the gas-phase dissociative ionization e⁻ + SiH2(OMe) → SiH(OMe) + H⁺ + 2 e⁻ was studied in CCSD(T)//ωB97X-D3(BJ) (remark: not checked against measurements), where its thermochemical threshold energy at 0 K equals 15.89 eV.
Within PBE0-D3(BJ)//ωB97X-D3(BJ), the gas-phase dissociative ionization e⁻ + Si(O)Me → SiMe + O⁺ + 2 e⁻ (remark: not checked against measurements) is found to have a thermochemical threshold energy at 0 K of 19.83 eV.
Within r²SCAN with HSE06 band edges, P on Dy's site in Dy2O3 (Ia-3) (on the 8a site with 6 O neighbours at a mean 2.28 Å) (remark: a further charge may be stable) is found to have a highest stable charge of 2 e and a lowest stable charge of 0.00 e.
A palladium substitutional on silicon in β-silicon nitride (net spin 2 μB at charge -2 and 1 μB at charge -3) was studied in r2SCAN (remark: such values missed their lab check), where its relaxation energy (charge -2, from the geometry of charge -3) equals 1.55 eV and its relaxation energy (charge -3, from the geometry of charge -2) equals 0.90 eV.
gaseous Sn(allyl)Me3 (name: (allyl)trimethyltin) was studied in ωB97X-D3(BJ), where its Hirshfeld charge on the Sn atom equals 0.51 e, its Hirshfeld charge on the allyl ligand equals -0.14 e and its Hirshfeld charge on each methyl ligand equals -0.13 e.
The reaction SiH2Cl2(g) → SiHCl2* + H* (dissociative adsorption) at the two atoms of one dimer (bare Si and bare Si) on Si<sub>0.25</sub>Ge<sub>0.75</sub>(001)-(2×1), clean surface (2.51 nm² cell) was studied in transition-state theory on HSE06-D3(BJ)//r²SCAN+rVV10 (remark: r2SCAN+rVV10 missed its lab check on barriers; one random arrangement of the alloy), where its log10 of the rate of crossing the barrier in s⁻¹ (from the gas at 1 Torr, per free site, 300 °C) equals 3.8, its log10 of the rate of crossing the barrier in s⁻¹ (from the gas at 1 Torr, per free site, 400 °C) equals 3.4, its log10 of the rate of crossing the barrier in s⁻¹ (from the gas at 1 Torr, per free site, 500 °C) equals 3.2, its log10 of the rate constant of crossing the barrier in s⁻¹ (from the adsorbed state, 300 °C) equals 10.1, its log10 of the rate constant of crossing the barrier in s⁻¹ (from the adsorbed state, 400 °C) equals 10.4 and its log10 of the rate constant of crossing the barrier in s⁻¹ (from the adsorbed state, 500 °C) equals 10.6.
Within LAK on r²SCAN geometries, a Ga atom (neighbours O at 1.82, 1.83 and 1.88 Å; nearest metal Ga at 2.98 Å; 2.65 Å from the defect) with the most spin in its sphere at an O vacancy holding one H (charge 0; as H on metal; the missing O was bonded to 3 In and 1 Ga; nearest metals In at 2.1 Å, In at 2.4 Å, Ga at 2.6 Å, In at 3.0 Å and In at 3.0 Å) in amorphous In-Ga-Zn-O (In:Ga:Zn = 4:1:1) (remark: a learned potential made the glass; this form is never the stable one in HSE06) is found to have a net s spin on the atom (in its PAW sphere) of 0.098 electrons, a net p spin on the atom (in its PAW sphere) of 0.116 electrons and a net d spin on the atom (in its PAW sphere) of 0.005 electrons.
Within rev-vdW-DF2//r²SCAN+rVV10, a neutral Al atom on Ga's site in clean GaN(0001)-2×2 with Ga adatoms, strained by +3.0% in its plane (1.11 nm² cell) (remark: r2SCAN+rVV10 missed its lab check) is found to have a segregation energy from the fifth atomic layer to an adatom's place (negative if favourable) of 2.14 eV, a segregation energy from the fifth atomic layer to the top atomic layer (a site that bears an adatom) (negative if favourable) of 0.60 eV, a segregation energy from the fifth atomic layer to the top atomic layer (a threefold site) (negative if favourable) of 0.34 eV and a segregation energy from the fifth atomic layer to the third atomic layer (negative if favourable) of -0.10 eV.
Within HSE06 on r²SCAN+rVV10 geometries, the (21-30) 180° domain wall in wurtzite Al<sub>0.917</sub>Y<sub>0.083</sub>N (an IDB* with a kink every 2½ cells, whose step moves those kinks, one random arrangement of 216 sites) (remark: not checked against measurements) is found to have a wall energy of 253 mJ/m².
Within HSE06, Cu on In's site in bixbyite In2O3 (Ia-3) (in its lowest form at each charge) (remark: the supercell may bias an open shell's anisotropy; its two charges lie on unlike sites or axes; not checked against measurements) is found to have a transition level above the valence band top at a hydrostatic volume change of -1.5% (0/-1) of 1.745 eV, a transition level above the valence band top at a hydrostatic volume change of +1.5% (0/-1) of 1.560 eV, a transition level above the valence band top at -2% biaxial strain in the (001) plane in the most favourable orientation (0/-1) of 1.721 eV, a transition level above the valence band top at +2% biaxial strain in the (001) plane in the most favourable orientation (0/-1) of 1.449 eV, a transition level above the valence band top at -1% strain under uniaxial stress along [110] in the most favourable orientation (0/-1) of 1.632 eV and a transition level above the valence band top at +1% strain under uniaxial stress along [110] in the most favourable orientation (0/-1) of 1.599 eV.
Within LDA on r²SCAN+rVV10 geometries, the Ta_Nb defect at the (11-20) 180° domain wall in R3c LiNbO<sub>3</sub> (the Y wall, charge 0, defect at (0.5, 0.5, 0.5) of the non-polar parent's rhombohedral cell, one defect per 82 Å² of wall) (remark: not checked against measurements) is found to have a binding energy to the wall (positive if they attract) of 0.027 eV and a size of its energy difference between the two domains of 0.001 eV.
the gas-phase reaction NbF4(NHtBu) → NbF4 + NHtBu was studied in a collision-limit estimate on ωB97M-V//PBE0-D3(BJ) (remark: not checked against measurements), where its log10 of an upper bound on the high-pressure rate constant in s⁻¹ (200 °C) equals -15.0, its log10 of an upper bound on the high-pressure rate constant in s⁻¹ (300 °C) equals -8.9 and its log10 of an upper bound on the high-pressure rate constant in s⁻¹ (400 °C) equals -4.5.
Ir(111) with adsorbed O<sub>3</sub> and no other surface species or termination layer (coverage 0.98 per nm², reacted: split into O2 (on Ir) and O (on Ir), 1 O-O bond opened) was studied in r²SCAN+rVV10 (remark: this method missed its lab check; other products may be lower), where its reactive adsorption energy from the gas (negative if exothermic) equals -5.08 eV.
wurtzite-type AlN with calcium substituted on 16.7% and titanium on 16.7% of the cation sites ((0001) film at 0% biaxial strain, one quasi-random Al32Ca8Ti8N48 cell) was studied in r²SCAN+rVV10, where its mean Bader charge of Al equals 2.49 e, its mean Bader charge of Ca equals 1.43 e, its mean Bader charge of Ti equals 2.02 e and its mean Bader charge of N equals -2.23 e.
Within r²SCAN+rVV10, atomic H adsorbed on Si(111), with one H on each top Si atom (coverage 0.87 per nm²) (remark: at best metastable, as a reacted form is lower in r2SCAN+rVV10; a bond of the surface opens) is found to have a shortest bond from adsorbate H to surface Si of 1.50 Å.
A vacancy of Mg next to a vacancy of O in MgO (Fm-3m) (charge -1, spin 1/2, about C4v symmetry, nucleus: Mg with 5 O at 2.02 to 2.14 Å, 3.12 Å from the atom with the most spin, mean of 4 alike) was studied in r²SCAN on HSE06 geometries, where its quadrupole coupling eQVzz/h of ²⁵Mg equals 7.30 MHz and its net spin on the atom (in its Voronoi cell) equals 0.138 electrons.
The reaction Si2H6(g) → Si2H5* + H* (dissociative adsorption) at the two atoms of one dimer (bare Si and bare Si) on clean Si(001)-2x1, one subsurface As just under the site (2.36 nm² cell) was studied in rev-vdW-DF2//r²SCAN+rVV10 (remark: r2SCAN+rVV10 missed its lab check on barriers; a lower path may exist), where its activation barrier (from the adsorbed state) equals 0.53 eV, its transition-state energy (relative to the separated reactants) equals -0.04 eV, its reverse barrier equals 2.08 eV and its overall barrier (largest rise from any state to a later one) equals 0.53 eV.
the protolytic elimination of CH3CHCH2 from Ir(CH2CHCH2)(CO)3 + HI to form IrI(CO)3 in the gas phase was studied in transition-state theory with Eckart tunneling on PBE0-D3(BJ)//ωB97X-D3(BJ) (remark: the same calculation in ωB97M-V missed its lab check on rates; part of the path wasn't followed, so the barrier may be higher), where its log10 of the rate constant in cm³ molecule⁻¹ s⁻¹ (100 °C, high-pressure limit) equals -15.3, its log10 of the rate constant in cm³ molecule⁻¹ s⁻¹ (200 °C, high-pressure limit) equals -14.9, its log10 of the rate constant in cm³ molecule⁻¹ s⁻¹ (300 °C, high-pressure limit) equals -14.7 and its log10 of the rate constant in cm³ molecule⁻¹ s⁻¹ (400 °C, high-pressure limit) equals -14.5.
A Zn atom (bonded to 4 O at 1.91 to 2.06 Å) in amorphous In-Ga-Zn-O (In:Ga:Zn = 1:1:4) (defect-free, quenched sample 2) was studied in r2SCAN (remark: such values missed their lab check; a learned potential made the glass), where its quadrupole coupling C_Q of ⁶⁷Zn equals 22.9 MHz and its field-gradient asymmetry η equals 0.77.
H transfer from adsorbed CH<sub>3</sub>CH to the Mo/Si-terminated tetragonal MoSi<sub>2</sub>(110) surface to give CH<sub>3</sub>C* and H* was studied in harmonic transition-state theory on r²SCAN+rVV10//rev-vdW-DF2 (remark: the same calculation in rev-vdW-DF2 missed its lab check on barriers), where its log10 of the forward rate constant in s⁻¹ (200 °C) equals 12.1, its log10 of the forward rate constant in s⁻¹ (300 °C) equals 12.3, its log10 of the forward rate constant in s⁻¹ (400 °C) equals 12.5 and its log10 of the backward rate constant in s⁻¹ (300 °C, per site at unit coverages) equals 6.4.
Within r2SCAN, an O atom (bonded to 1 In, 1 Ga and 2 Zn; 3.91 Å from the defect) at interstitial H (charge -1; as H on metal; nearest metals In at 1.8 Å, In at 2.0 Å, Ga at 2.8 Å, Zn at 3.3 Å and Zn at 3.4 Å) in amorphous In-Ga-Zn oxide (In:Ga:Zn = 4:2:3) (remark: such values missed their lab check; a learned potential made the glass; usually not the lowest form at this charge; includes a lasting rearrangement of the glass) is found to have a quadrupole coupling C_Q of ¹⁷O of -1.79 MHz and a field-gradient asymmetry η of 0.44.
Within HSE06, cubic Laves phase YAl<sub>2</sub> (r2SCAN structure) is found to have a product ρλ of resistivity and mean free path (constant mean free path) of 18.2 ×10⁻¹⁶ Ω m².
An In atom (neighbours O at 2.09, 2.13, 2.20, 2.30 and 2.48 Å; H at 1.84 Å; nearest metal In at 3.18 Å; 1.84 Å from the defect) at an O vacancy holding one H (charge +1; as H on metal; the missing O was bonded to 4 In; nearest metals In at 2.1 Å, In at 2.2 Å, In at 2.6 Å, In at 3.0 Å and In at 3.5 Å) in amorphous indium zinc oxide with an atomic In:Zn ratio of 2:1 was studied in LAK ΔSCF on r²SCAN geometries (remark: not checked against measurements; a learned potential made the glass; without the cell's charged background, about 0.2 eV higher per unit of positive charge), where its core-level In 3d binding-energy shift (relative to its element's mean in the defect-free film) equals 0.05 eV.
Within r²SCAN with semicore states, an O atom (bonded to 2 In, 1 Ga and 1 Zn at 1.91 to 2.30 Å) in amorphous In-Ga-Zn-O (In:Ga:Zn = 10:1:1) (defect-free, quenched sample 3) (remark: such values missed their lab check; a learned potential made the glass) is found to have a quadrupole coupling C_Q of ¹⁷O of 3.82 MHz.
Within HSE06 on r²SCAN geometries, an O atom (bonded to 1 In, 2 Ga and 1 Zn at 1.97 to 2.20 Å) in non-crystalline InGaZnO<sub>4</sub> (defect-free, quenched sample 3) (remark: such values missed their lab check; a learned potential made the glass) is found to have a quadrupole coupling C_Q of ¹⁷O of 2.03 MHz.
Within ωB97M-V/SMD//B3LYP-D4 with no outer waters, the aqueous species Ru(C<sub>3</sub>H<sub>4</sub>N<sub>2</sub>)(OH)(H<sub>2</sub>O)<sub>4</sub>⁺ (octahedral, singlet, ligand bound by 1 ring N, protonated at ring N; ligand, in any protonation state: pyrazole) is found to have an intrinsic atomic orbital charge on Ru of 0.87 e, an intrinsic atomic orbital charge on the pyrazole ligand of 0.17 e, a mean intrinsic atomic orbital charge per water ligand of 0.15 e, an intrinsic atomic orbital charge on the hydroxide ligand of -0.65 e and an intrinsic atomic orbital charge on the most positive H of 0.432 e.
Within PBEsol, a magnesium substitutional on aluminum in niobium trialuminide (No. 139) (the 2b Al site, D022 structure) (remark: not checked against measurements) is found to have a formation energy relative to that of Mg's most stable site (extreme Al-rich limit, where a native defect costs no energy) of 1.15 eV, a formation energy relative to that of Mg's most stable site (extreme Nb-rich limit, where a native defect costs no energy) of 0.00 eV and a formation energy relative to that of Mg's most stable site (chemical potentials midway between their two extremes) of 0.00 eV.
Within r²SCAN + T-matrix and Boltzmann transport, a cadmium substitutional on carbon in zinc-blende silicon carbide (charge +1, 3 unpaired electrons, no free-carrier scattering, 1e20 defects/cm³) (remark: this method missed its lab check on dopants that give free carriers; the defect's scattering is probably a little low; leaves out scattering by the defect's spin or reorientation; may not be converged in the phonon mesh) is found to have a lattice thermal conductivity at 200 K of 228 W/(m K), a lattice thermal conductivity at 400 K of 154 W/(m K) and a lattice thermal conductivity at 600 K of 117 W/(m K).
Within HSE06-D3(BJ)//r²SCAN+rVV10, the reaction O-H* + Hf(NMe2)4 → O-Hf(NMe2)3* + HNMe2 (Hf(NMe2)4 = tetrakis(dimethylamido)hafnium) at a full inhibitor layer of acetic acid (bound by AcOH + OH* → C2H3O2* + H2O; 3.4 per nm²) on amorphous SiO<sub>2</sub> with 4.1×10¹⁴ OH/cm² (1.45 nm² cell) (remark: not checked against measurements; from a constrained structure, not a true saddle; one patch of a glass that a learned potential made; the slab has a lower form) is found to have a transition-state energy (relative to the separated reactants) of 0.30 eV and an activation barrier (from the adsorbed state) of 1.27 eV.
bilayer WSe<sub>2</sub> on monolayer MoSe<sub>2</sub> with the bottom-to-top stacking sequence AbA/CaC/AcA (sites lettered from the bottom, anions in capitals, strained to a common lattice) was studied in r²SCAN+rVV10 (remark: not checked against measurements), where its electron transfer upward from layer 1 to layer 2 equals -2.59 ×10¹² cm⁻² and its electron transfer upward from layer 2 to layer 3 equals 0.10 ×10¹² cm⁻².
a Ga dangling bond (backed by two As and one O) with added Cl near the interface of Al2O3 on cation-terminated In0.5Ga0.5As(001) (0.4 Å into the In0.5Ga0.5As from interface 1, the upper cation-terminated (001) face of In0.5Ga0.5As against Al2O3) was studied in HSE06 (remark: one site in one model), where its net spin moment (charge state 0) equals 0.00 μB, its length of the Cl atom's shortest bond, to Ga (charge state 0) equals 2.259 Å and its intrinsic atomic orbital (IAO) charge of the Cl atom (charge state 0) equals -0.26 e.
an isolated neutral Zr–Rh atom pair (lowest electronic state found, spin-unrestricted) was studied in scalar-relativistic r²SCAN, where its expectation value of S² (1.3 Å apart) equals 0.76, its expectation value of S² (1.4 Å apart) equals 0.76, its expectation value of S² (1.5 Å apart) equals 0.77, its expectation value of S² (1.6 Å apart) equals 0.78, its expectation value of S² (1.8 Å apart) equals 0.90 and its expectation value of S² (2 Å apart) equals 0.87.